Simulation summary

* HfSSe, sheet: HSE06@PBE ionisation energy 6.12 eV
* WSeTe, nanosheet, +1% equibiaxial in-plane strain: LDA (remark: doubtful) ionisation energy 5.58 eV
* Ga4SeS3, sheet, -0.8% uniaxial strain in its plane, at right angles to a shortest lattice vector: HSE06@PBE (remark: doubtful) ionisation energy 6.65 eV
* BeSiCSe, sheet, on the lattice of BeSiCTe: HSE06 (remark: doubtful) ionisation energy 5.84 eV
* MoSSe, nanosheet, +2% equibiaxial in-plane strain: HSE06@PBE (remark: doubtful) ionisation energy 5.58 eV
* ordered Ge0.5Sn0.5Se2, nanosheet, +0.8% equibiaxial in-plane strain: PBE0@PBE ionisation energy 6.77 eV
* ordered HfSnTe0.5S1.5Se2, nanosheet, +2% equibiaxial in-plane strain: HSE06@PBE ionisation energy 6.45 eV
* BiSbS3, nanosheet: HSE06 (remark: doubtful) ionisation energy 6.51 eV
* PtTiS2Te2, nanosheet, with the lattice vectors of ZrPtS2Te2: PBE (remark: doubtful) ionisation energy 4.69 eV
* ordered W0.5Mo0.5O3, nanosheet: PBEsol (remark: doubtful) ionisation energy 8.60 eV
* BiSbTe3, sheet: PBE ionisation energy 5.11 eV
* ordered W0.5Mo0.5S2, nanosheet, +3% in-plane uniaxial strain perpendicular to the shortest lattice vector: PBEsol ionisation energy 5.84 eV
* P (phosphorus), nanosheet: PBE+D3 ionisation energy 5.02 eV
* ZrHfSeS3O2, nanosheet, -1% equibiaxial in-plane strain: PBEsol (remark: doubtful) ionisation energy 5.04 eV
* Bi3SbS3Te3, sheet, -2% biaxial strain in its plane: PBE+D3 (remark: doubtful) ionisation energy 5.31 eV
* ordered AlTe0.5Se0.5, nanosheet: LDA (remark: doubtful) ionisation energy 5.55 eV
* BiTeI, sheet, +0.75% biaxial strain in its plane: HSE06@PBE (remark: doubtful) ionisation energy 6.05 eV
* Sb6SSe4Te4, nanosheet: PBEsol0 (remark: doubtful) ionisation energy 5.87 eV
* TiSTe, nanosheet, with the lattice vectors of HfSTe: HSEsol ionisation energy 5.21 eV
* ZrNBr (zirconium nitride bromide), nanosheet, -1% equibiaxial in-plane strain: PBEsol ionisation energy 6.20 eV
* InBiSb4Te9, nanosheet, +1.6% equibiaxial in-plane strain: HSE06@PBE (remark: doubtful) ionisation energy 5.21 eV
* Zn2NBr, nanosheet: LAK ionisation energy 4.40 eV
* WTe2 (tungsten ditelluride), nanosheet, -1.6% in-plane uniaxial strain perpendicular to the shortest lattice vector: RPBE ionisation energy 4.54 eV
* In2SeS, sheet, +0.5% biaxial strain in its plane: HSE06@PBE (remark: doubtful) ionisation energy 6.49 eV
* CrCl3 (chromium(III) chloride), nanosheet, +3% equibiaxial in-plane strain: LDA ionisation energy 6.52 eV
* GaSe, sheet: PW91 ionisation energy 5.87 eV
* ordered Sb2S1.5Te1.5, nanosheet: PBE (remark: doubtful) ionisation energy 5.91 eV
* SnPtS4, sheet, +2% uniaxial strain along a shortest lattice vector: BLYP ionisation energy 6.10 eV
* ordered Hf0.5Zr0.5SSe, nanosheet, -1% equibiaxial in-plane strain: optB86b-vdW ionisation energy 5.87 eV
* CuCl2 (copper(II) chloride), nanosheet, +3% in-plane uniaxial strain perpendicular to the shortest lattice vector: PBE (remark: doubtful) ionisation energy 6.59 eV
* Sn3HfS7Se, nanosheet: HSE03 ionisation energy 7.05 eV
* ordered Al0.625Ga0.375Te0.5Se0.5, nanosheet: PBEsol (remark: doubtful) ionisation energy 5.15 eV